Simulation summary

According to PBEsol, Ta2LiRbO6 [R32, no. 155] has an average volume per atom of 12.4 A^3/atom.
According to r2SCAN, a sheet of HfSnS2Se2 (+2% uniaxial strain in its plane, at right angles to a shortest lattice vector) (remark: doubtful: the gap is so narrow that the bands may be crossed or inverted) has a calculated bandgap of 0.06 eV.